Task: estimate the PBEsol result for NaSr2AgCl6 (space group R3).
Answer: mean atomic volume 27 Å3/atom